When one Cu interstitial in phosphorus-doped silica glass with one P per eight Si (charge state 0, averaged over the lowest-energy site in each cell) is calculated with r2SCAN (remark: not checked against measurements; the glass is a bond-switching model), the E_sol (ref. bulk Cu) is 2.89 eV and the E_sol vs. isolated Cu atom is -1.01 eV.
When gaseous CuCl(CO) (name: carbonylchlorocopper) is calculated with ωB97X-D3(BJ), the zero-point energy is 0.247 eV, the minimum harmonic frequency ω_min is 75 cm⁻¹ and the highest harmonic vibrational frequency is 2269 cm⁻¹.
We ran PBE0-D3(BJ)//ωB97X-D3(BJ) on In(SH)₂(g) dissociating to In(SH)(g) and SH(g) (remark: not checked against measurements) and found that its BDE at 0 K is 1.47 eV.
When the As–Tl pair (neutral atoms, isolated) (lowest electronic state found, relative to the separated-atom limit) is calculated with scalar-relativistic MP2 (remark: not checked against measurements; lacks spin-orbit coupling, which matters here), the interaction energy ΔE_int at 1.1 Å is 138.9 eV, the interaction energy ΔE_int at 1.2 Å is 87.31 eV, the interaction energy ΔE_int at 1.3 Å is 55.32 eV, the interaction energy ΔE_int at 1.4 Å is 35.09 eV, the interaction energy ΔE_int at 1.5 Å is 22.09 eV and the interaction energy ΔE_int at 1.6 Å is 13.66 eV.